Calculated properties

Crystal	Symmetry	Functional	Computed VBM–CBM gap [eV]
CdF<sub>3</sub>In	P4/nmm, tetragonal	HSE06	1.32
Cd4B6O13	I-43m	HSE06	4.20